| formula | symmetry | system | theory | remark | result |
|---|---|---|---|---|---|
| AgInGeO4 | I-4 | neutral Ge vacancy, 28-atom cell | SOGGA11 | - | net spin moment of the cell 2 μB; largest spin moment on one atom 0.201 μB |
| (001)-oriented V$_2$O$_3$ surface | C2/m | film thickness 12.9 Å | HISS | - | magnetic moment 0.60 μB/atom |
| Sc$_2$Ir | Fd$\bar{3}$m | $\mathrm{Ti_{Sc}}$ (6-fold site), 1 of 16 replaced | TM | - | density of states within about 0.4 eV of the Fermi level 0.829 states/eV per atom |
| (110)-oriented Y$_4$RuCu$_3$ surface | P4/mmm | film thickness 12.0 Å | r2SCAN+SOC | doubtful: it includes the strain energy of another functional's geometry | surface energy 1.28 J/m2 |
| Sr$_5$Sn$_2$ | - | (001) surface slab, ca. 8 Å thick, outermost tin exchanged for lead | WC | doubtful: the gap is so narrow that the bands may be crossed or inverted | theoretical smallest direct gap 0.045 eV |
| (010)-oriented V$_2$HfMoO$_8$ surface | Cmm2 | film thickness 10.0 Å | LDA | - | magnetic moment 0.24 μB/atom |
| V5Se2S2 | C2/m | (001) surface, 12.9 Å film | PET-OMat-S (machine-learned potential) | - | surface energy 0.49 J/m2 |
| ordered Ba$_{1.5}$Sr$_{0.5}$Cu$_2$O$_3$ | P1 | - | MACE-MPA-0+D3(BJ) (machine-learned potential) | - | formation energy -1.76 eV/atom |
| (11$\bar{2}$0)-oriented Sc$_3$Zn$_2$Ga surface | P$\bar{3}$m1 | film thickness 9.3 Å | HSE06 | doubtful: it includes the strain energy of another functional's geometry | surface energy 1.44 J/m2 |
| La$_3$Pt$_9$AlB$_2$ | P$\bar{3}$m1 | $\mathrm{Sr_{La}}$ (6-fold site), 1 of 6 replaced | r2SCAN | - | substitution energy 0.80 eV |
| MgHg$_5$SeTe$_5$ | P1 | $\mathrm{Vac_{Hg}}^{0}$ (site 1 of 5), 36-atom supercell, elemental reference states | HSE06 | doubtful: it includes the strain energy of another functional's geometry | formation energy 2.35 eV |
| Rh$_2$AuIn | P4/mmm | $\mathrm{Vac_{Rh}}^{0}$, 32-atom supercell, elemental reference states | PET-OMat-S (machine-learned potential) | - | formation energy 0.15 eV |
| HfAu$_6$In | C2/m | $\mathrm{Vac_{Au}}^{0}$ (next to 8 Au, 1 Hf and 3 In), supercell of 32 atoms | r2SCAN | - | density of states within about 0.4 eV of the Fermi level 0.263 states/eV per atom |
| (100)-oriented Ba$_2$GaAsP surface | Pmmn | film thickness 8.6 Å | r2SCAN | - | mean distance to the nearest neighbour 2.674 Å; distance between the film's outermost nuclei 8.531 Å; shortest distance between two atoms 2.272 Å |
| ordered In$_{0.5}$Al$_{2.5}$N$_2$As | R3 | $\mathrm{B_{Al}}$ (site 2 of 3), 1 of 10 replaced | HSE06 | - | substitution energy 3.04 eV |
| CaPtPdAl2 | P4/nmm | - | r2SCAN | - | density of states within about 0.4 eV of the Fermi level 0.448 states/eV per atom |
| (111)-oriented RhNi$_3$ surface | Pm$\bar{3}$m | film thickness 8.2 Å | vdW-DF-cx | doubtful: it includes the strain energy of another functional's geometry | surface energy 2.60 J/m2 |
| Au2Cu8Si | - | (100) film, about 13 Å thick (on the ordered crystal's own axes), with Pt for the outermost Au | HSE06 | - | work function 4.72 eV |
| FrHPo | Amm2 | $\mathrm{S_{Po}}$, 1 of 12 replaced | PET-MAD-S 1.6 (machine-learned potential) | - | substitution energy 0.05 eV |
| α-TiAu | - | $\mathrm{Ga_{Ti}}$, 1 of 16 replaced | r2SCAN | - | density of states within about 0.4 eV of the Fermi level 0.571 states/eV per atom |
| Te$_6$AsP$_7$ | Pm | - | HSE06+D3(BJ) | doubtful: it includes the strain energy of another functional's geometry | formation energy 0.24 eV/atom |
| Ag$_2$PdF$_4$ | - | (010) surface slab, thickness t ≈ 9 Å (ordered-cell indices), Br substitution at the outermost F sites | HSEsol | - | electron affinity 4.10 eV |
| (10$\bar{1}$0)-oriented Y$_2$MnGa$_3$ surface | P6$_3$/mmc | film thickness 4.8 Å | HSE06 | - | theoretical band gap 0.00 eV |
| (110)-oriented NbNiSn surface | F$\bar{4}$3m | film thickness 6.3 Å | optB86b-vdW | - | density of states within about 0.2 eV of the Fermi level 0.638 states/eV per atom |